Formula & Symmetry & Case & observed & Functional & Result \\
\hline
BaIn$_{2}$Sb$_{4}$ & Pmn2$_{1}$, No. 31 & - & BaIn2Sb4 (orthorhombic, Pnma): density = 6.327 g/cm³ (calculated from lattice parameters) & r²SCAN & mass per unit volume 5.28 g/cm3; formation energy ΔE$_{cp}$ relative to the most competing phases 226 meV per atom; crystal binding energy relative to isolated atoms 2.73 eV per atom; total DOS at the Fermi energy 0.11 per eV per atom \\
N$_{5}$Sc$_{4}$Ta & Immm, No. 71 & (010) surface plane & - & r²SCAN & surface formation energy 1.44 J m⁻² \\
HgPd$_{2}$Te$_{3}$ & P$\bar{3}$m1, No. 164 & (0001) surface plane & - & PBEsol & WF 4.81 eV \\
PS$_{2}$Sc$_{3}$ & Immm, No. 71 & - & - & r²SCAN & ρ$_{ph}$(300 K) along the best-conducting direction (r2SCAN, SOC-corrected where applicable) 16.02 μΩ cm \\